{"compound": "the reaction AlH2* + CuI* → AlH2I* + Cu* on Al/Cu-terminated η2-CuAl(001) (axes b < c < a)", "method": "harmonic transition-state theory on rev-vdW-DF2", "remark": "this method missed its lab check on barriers; the saddle is only one stage's, and another may be higher; DFT didn't follow the whole path", "log10 k_fwd (s⁻¹ per site, unit coverages) at 200 °C": 6.8, "log10 k_fwd (s⁻¹ per site, unit coverages) at 300 °C": 7.7, "log10 k_fwd (s⁻¹ per site, unit coverages) at 400 °C": 8.4, "300 °C reverse rate constant per site at unit coverages, log10(k/s⁻¹)": 11.7}
{"compound": "ordered Mg0.5Zn0.5Se", "space_group": "P-4m2, #115", "system": "silver substitutional on magnesium, atomically ordered alloy", "method": "DD-RSH-CAM", "r_min(Ag–Se), charge state q = +2 [Å]": 2.46, "displacement of Ag from the lattice site in charge state +2 [Å]": 0.84, "r_min(Ag–Se), charge state q = +1 [Å]": 2.58, "displacement of Ag from the lattice site in charge state +1 [Å]": 0.01, "r_min(Ag–Se), charge state q = 0 [Å]": 2.59, "displacement of Ag from the lattice site in charge state 0 [Å]": 0.02}
{"compound": "gaseous Mo(C2H4)(CO)4", "system": "name: tetracarbonyl(ethylene)molybdenum", "method": "binary-encounter-Bethe (BEB) theory on G0W0 levels//ωB97X-D3(BJ)", "remark": "not checked against measurements", "total electron impact ionisation cross-section at 8 eV [Å²]": 0.0381, "total electron impact ionisation cross-section at 10 eV [Å²]": 1.02, "total electron impact ionisation cross-section at 12 eV [Å²]": 2.11, "total electron impact ionisation cross-section at 15 eV [Å²]": 3.88, "total electron impact ionisation cross-section at 20 eV [Å²]": 8.55, "total electron impact ionisation cross-section at 30 eV [Å²]": 15.9}
{"compound": "bare GaN(10-10) surface", "system": "ordered monolayer of the phosphonic acid C8H19O3P (R-PO(OH)2 → RPO3H* + H*, R = octyl, H* on a surface anion), molecules packed at 3.04 per nm², 1 to a cell", "method": "optB88-vdW on rev-vdW-DF2 geometries", "remark": "this kind of calculation missed its lab check; such changes were mostly too negative; protons moved, so the layer isn't quite the equation's product", "ΔWF upon coating (vacuum-level offset, band bending not included) [eV]": 0.50}
{"compound": "uncovered Cu(111) surface", "system": "reaction OH* → O* + H* (ligand's decomposition on a metal; following H2O → OH* + H), A = 0.88 nm² per surface cell", "method": "r2SCAN+rVV10", "remark": "not checked against measurements", "ΔrE [eV]": 0.64, "ΔEr to the product at the lowest-energy site found [eV]": 0.57}
{"compound": "dissociation of adsorbed NH3 into adsorbed NH2 and H on NH-precovered Al/Ni-terminated NiAl(110) (6.4 NH/nm²)", "system": "in-plane cell area 0.94 nm²", "method": "harmonic transition-state theory on r2SCAN+rVV10//rev-vdW-DF2", "remark": "the same calculation in rev-vdW-DF2 missed its lab check on clean surfaces' barriers", "300 °C reverse rate constant per site at unit coverages, log10(k/s⁻¹)": 1.1, "log10 of the reactive sticking coefficient at 300 °C, neglecting site blocking by the layer": -4.8}
{"compound": "Si3Ge in the P-4m2 structure with 6.25% substitution of Ge by O (7.5×10²⁰ cm⁻³)", "system": "ordered alloy, periodic array of neutral dopants, at the undoped r2SCAN lattice, site symmetry mm2, no spin-orbit coupling", "method": "r2SCAN", "remark": "not checked against measurements", "Ω_cell × rms electron–dopant matrix element Mkk′ for k and k′ 0.57 Å⁻¹ apart at 0.21 eV from the band edge [eV Å³]": 8}
{"compound": "gaseous InCl(NEt2)", "system": "name: chloro(diethylamido)indium", "method": "G0W0@ωB97X-D3(BJ)//ωB97X-D3(BJ)", "remark": "not checked against measurements", "EB of occupied level 19 (numbered from the HOMO, degenerate levels grouped) [eV]": 19.4, "EB of occupied level 20 (numbered from the HOMO, degenerate levels grouped) [eV]": 19.9, "EB of occupied level 21 (numbered from the HOMO, degenerate levels grouped) [eV]": 20.8, "EB of occupied level 22 (numbered from the HOMO, degenerate levels grouped) [eV]": 22.7, "EB of occupied level 23 (numbered from the HOMO, degenerate levels grouped) [eV]": 23.2, "EB of occupied level 24 (numbered from the HOMO, degenerate levels grouped) [eV]": 23.6}
{"compound": "O2(ad) → 2 O(ad) on the MeCp-precovered Rh(211) surface, 1.7 MeCp per nm²", "system": "in-plane cell area 1.78 nm²", "method": "optB88-vdW//rev-vdW-DF2", "remark": "the same calculation in rev-vdW-DF2 missed its lab check on clean surfaces' barriers; the layer has a lower arrangement that the search missed; counts from the reactant's rearranged layer; the top may be too high, as its layer is in a higher form than the reactant's; the clean surface's value is doubtful; the clean surface's cell may differ in width", "transition-state destabilisation relative to the clean surface, both energies referenced to the gas (positive = less stable) [eV]": -0.22}
{"compound": "amorphous In-Ga-O with In:Ga = 1:2", "system": "O atom (bonded to 2 In and 2 Ga; 3.03 Å from the defect) at interstitial H (charge -1; as H on metal; nearest metals Ga at 1.6 Å, In at 2.1 Å, Ga at 2.8 Å, Ga at 2.8 Å and Ga at 2.8 Å)", "method": "r2SCAN", "remark": "not checked against measurements; a learned potential made the glass; usually not the lowest form at this charge; without the cell's charged background, about 0.2 eV higher per unit of positive charge; with the core hole its sign may differ", "initial-state O 1s core-level shift (CLS) from the mean O binding energy in the defect-free film [eV]": -0.45, "defect-induced initial-state shift in the O 1s binding energy of the same atom [eV]": 0.11}
{"compound": "amorphous Ga-Zn-O with Ga:Zn = 2:1", "system": "O atom (bonded to 2 Ga and 1 Zn; 2.76 Å from the defect) (the higher in coupling of 2 such) at an O vacancy with one H 3.6 Å away (charge -1; as H on metal; the missing O was bonded to 2 Ga and 1 Zn; the metals nearest to the vacant site are Ga at 1.5 Å, Ga at 1.6 Å, Zn at 2.1 Å, Ga at 3.2 Å and Ga at 3.2 Å)", "method": "LAK on r2SCAN geometries", "remark": "such values missed their lab check; a learned potential made the glass; metals trap two of the electrons; includes a lasting rearrangement of the glass", "NQCC C_Q for ¹⁷O [MHz]": 5.54}
{"compound": "amorphous Ga-Zn oxide (Ga:Zn = 5:1)", "system": "O atom (neighbours Ga at 1.84 Å (which has 4 O), Ga at 1.84 Å (4 O), Zn at 2.06 Å (4 O); 2.35 Å from the defect) at an O vacancy (charge +2; the missing O was bonded to 3 Ga and 1 Zn; nearest metals Zn at 2.3 Å, Ga at 2.4 Å, Ga at 2.5 Å, Ga at 2.6 Å and Ga at 3.2 Å)", "method": "r2SCAN with half a core hole", "remark": "such values missed their lab check; a learned potential made the glass; includes a lasting rearrangement of the glass", "O K-edge NEXAFS onset shift referenced to the same atom without the defect [eV]": -0.24, "shift in the center of gravity of the O K-edge absorption relative to the same atom without the defect [eV]": 0.03}
{"compound": "P* on Ru(10-10)", "system": "1.4 P/nm², most stable site", "method": "rev-vdW-DF2", "remark": "this method missed its lab check on pure metals", "P chemisorption energy (gas ref. PH3 − 3/2 H2, exothermic negative) [eV]": -2.66}
{"compound": "bare (010) face of beta-Ga2O3", "system": "surface O atom (bonded to 2 Ga, and to Ga of the adsorbate; level with the adsorbate-free surface's top heavy atom) beside reacted GaMe3 (split into C2H6Ga (on O) and CH3 (on Ga)), adsorbed at an areal density of 0.73/nm²", "method": "HSE06 ΔSCF on r2SCAN+rVV10 geometries", "remark": "its lab check passed, but had no case like this; the surface is metastable, as it has a lower form; other products may be lower", "BE(O 1s) relative to E_vac of the surface prior to adsorption (single-line experimental calibration) [eV]": 536.21, "O 1s binding energy shift relative to the substrate peak [eV]": -0.08}
{"compound": "low quartz (SiO2)", "system": "boron substitutional on silicon neighboring a germanium substitutional on silicon, spin-polarized, total moment 1 μB at charge state 0 and 0 μB at charge state -1", "method": "HISS", "remark": "such values missed their lab check", "structural relaxation energy of the q = 0 state from the atomic positions of the q = -1 state [eV]": 1.53, "Huang–Rhys factor on the q = 0 potential energy surface, starting from the q = -1 structure": 47, "ħω_eff, charge state q = 0, along the 0/-1 configuration coordinate [meV]": 27, "structural relaxation energy of the q = -1 state from the atomic positions of the q = 0 state [eV]": 2.51, "Huang–Rhys factor on the q = -1 potential energy surface, starting from the q = 0 structure": 38, "ħω_eff, charge state q = -1, along the 0/-1 configuration coordinate [meV]": 62}
{"compound": "A-type La2O3", "system": "hafnium substitutional on lanthanum neighboring a silicon substitutional on lanthanum, lowest-energy structure taken separately for each charge", "method": "HSE06", "remark": "not checked against measurements", "change in defect formation energy at -1.5% volumetric strain under hydrostatic deformation, charge state +2, Fermi level at the VBM [meV]": -74, "change in defect formation energy at +1.5% volumetric strain under hydrostatic deformation, charge state +2, Fermi level at the VBM [meV]": 42, "change in defect formation energy at -2% biaxial strain in the (001) plane for charge state +2, with the Fermi level at the VBM [meV]": -804, "change in defect formation energy at +2% biaxial strain in the (001) plane for charge state +2, with the Fermi level at the VBM [meV]": 711, "ΔE_form (-1% strain, uniaxial stress ∥ [100], q = +2, EF at VBM, most stable orientation) [meV]": -12, "ΔE_form (+1% strain, uniaxial stress ∥ [100], q = +2, EF at VBM, most stable orientation) [meV]": 69}
{"compound": "product complex of the gas-phase protolysis ScCp2Cl + HCl → ScCpCl2 + CpH", "system": "spin multiplicity 1", "method": "PW6B95-D3(BJ)//ωB97X-D3(BJ)", "remark": "not checked against measurements", "H − H(separated reactants) at 298 K [kJ/mol]": -66.7}
{"compound": "rock-salt MgO with 4 Sc for Mg and 2 Mg vacancies in 16 formula units", "system": "lowest arrangement found, stress-free, space group C2/m", "method": "HSE06 on r2SCAN+rVV10 geometries", "remark": "not checked against measurements", "theoretical band gap Eg [eV]": 6.26}
{"compound": "the reaction HfH(cyclo[CCHCHCHCH])(Cp)* → HfH(cyclo[CCHCHCHCH])* + (Cp)* on Hf/N-terminated HfN(100)", "method": "harmonic transition-state theory on RPBE//rev-vdW-DF2", "decadic logarithm of the forward rate coefficient in s⁻¹ at 200 °C": 2.9, "decadic logarithm of the forward rate coefficient in s⁻¹ at 300 °C": 4.7, "decadic logarithm of the forward rate coefficient in s⁻¹ at 400 °C": 6.0, "300 °C reverse rate constant per site at unit coverages, log10(k/s⁻¹)": 7.8}
{"compound": "Si(111):H with one H on every atop site", "system": "those unreacted Si-H bonds that were held in place (4 per cell) around the step Si-H* + Hf(NEtMe)4 → Si-Hf(NEtMe)3* + HNEtMe, in-plane cell area of 1.2 nm²", "method": "finite-field PBEsol", "remark": "not checked against measurements; each bond is taken as a local mode", "total integrated IR intensity of their stretching bands before the step (out-of-plane polarization) [km/mol]": 46}
{"compound": "bare MgO(100) surface", "system": "ordered monolayer of the thiol C10H5F17S (R-SH → RS* + H*, R = 1H,1H,2H,2H-perfluorodecyl, H* on a surface anion), molecules packed at 2.84 per nm², 1 to a cell", "method": "r2SCAN+rVV10 on rev-vdW-DF2 geometries", "remark": "not checked against measurements; protons moved, so the layer isn't quite the equation's product", "per-molecule reaction energy ΔEr (from the uncoated surface and gaseous reactant, ΔEr < 0 favorable) [eV]": -1.33}
{"compound": "otherwise clean GaP(110) surface", "system": "reaction SH* → S* + H* (decomposition of an adsorbed fragment; the group's H moves to a surface P atom that is three or more bonds from its site, and its S atom bonds to a surface Ga atom that is two bonds from its site) at two bonded surface atoms (Ga-SH and P-H), in-plane supercell area of 1.25 nm²", "method": "transition-state theory on HSE06-D3(BJ)//r2SCAN+rVV10", "remark": "r2SCAN+rVV10 missed its lab check on barriers", "log₁₀(k/s⁻¹) from the initial state at 400 °C": 6.3, "log₁₀(k/s⁻¹) from the initial state at 550 °C": 7.2, "log₁₀(k/s⁻¹) from the initial state at 700 °C": 7.9}
{"compound": "atomic N on Ir (111) pre-dosed with MeCp at 1.9 nm⁻²", "system": "in-plane cell area 1.61 nm²", "method": "r2SCAN+rVV10//rev-vdW-DF2", "remark": "the same calculation in rev-vdW-DF2 missed its lab check on clean surfaces; the clean surface's cell may differ in width", "shift in adsorption energy vs. the clean surface (positive if weaker) [eV]": 0.09}
{"compound": "amorphous InGaZnO4 surface model (OH coverage = 6.9 nm⁻²)", "system": "band of the antisymmetric Zn-O stretch of O bonded to Al and two Zn (one mode per cell) at the reacting site after the step O-AlCl2* + H2O → O-AlCl(OH)* + HCl (earlier: AlCl3 monomer binds at O-H and loses Cl as HCl), in-plane cell area of 1.2 nm²", "method": "PBEsol", "remark": "not checked against measurements; one small patch, and a learned potential made the glass; the product may have lower forms", "infrared intensity per cell for polarization perpendicular to the surface [km/mol]": 1.2}